Calculated properties

* exchange reaction HfF<sub>4</sub>(g) + SiCl(CH<sub>3</sub>)<sub>3</sub>(g) → HfClF<sub>3</sub>(g) + SiF(CH<sub>3</sub>)<sub>3</sub>(g): ωB97M-V//ωB97X-D3(BJ) (remark: not checked against measurements) activation enthalpy ΔH‡ at 298 K for the singlet pathway from isolated reactants 26.7 kJ/mol